PET-MAD-S 1.6 (machine-learned potential) gives In₃Se₂ in Fdd2, #43 a volume of 26.3 Å³/atom.